Simulation summary

Task: estimate the optB88-vdW//rev-vdW-DF2 result for the dissociation of surface-bound AlH(N(CH3)2)2 into surface-bound AlH(N(CH3)2) and N(CH3)2 on Al/Ru-terminated RuAl(110) (remark: the same calculation in rev-vdW-DF2 missed its lab check).
Answer: activation barrier from the adsorbed reactant 0.59 eV and energy of the transition state relative to the gas-phase reactant -2.81 eV

Task: estimate the transition-state theory on r²SCAN+rVV10 result for a single Co atom adsorbed on a pseudomorphic Pt bilayer on Ru(0001) (remark: not checked against measurements; the adatom is metastable, as it's lower once it enters or rearranges the surface; the added element's arrangement is assumed; only a scale, as the barrier is under 3 kT).
Answer: rate per path of hopping in the easiest direction (400 °C) 1.5e+11 s⁻¹

Task: estimate the r²SCAN ΔSCF on r²SCAN+rVV10 geometries result for a C atom (in C6H18HfN3; bonded to 3 H and N; one of 6 alike) of the adsorbed product of the step Hf(NMe2)4 → Hf(NMe2)3* + NMe2* on clean h-La2O3(0001) surface (θ = 0.83 nm⁻²) (remark: not checked against measurements; the product may have lower forms).
Answer: initial-state part of the C 1s shift (relative to C bonded to 3 H and N in gaseous Hf(NMe2)4, a mean over 8 such atoms) -0.43 eV

Q: What does ωB97M-V/SMD//B3LYP-D4 give for F⁻-assisted hydrolysis of the Si–O bond in Si(OSiH3)2F-OSiH3 (SiO2 cluster model) in aqueous solution (3 additional explicit H₂O, etchant at 1 mol L⁻¹, associative reaction path) (remark: this method missed its lab check)?
A: The electronic energy of the third intermediate relative to the separated reactants (adduct) is -26.6 kJ/mol, the electronic energy of the fourth intermediate relative to the separated reactants (adduct) is -37.0 kJ/mol and the electronic energy of the fourth transition state relative to the separated reactants (Si-O breaks) is -31.4 kJ/mol.